## Cu5Ni2Pt3 [#10]
LDA results
average Cu-site bond length (12 nearest neighbors): 2.579 Å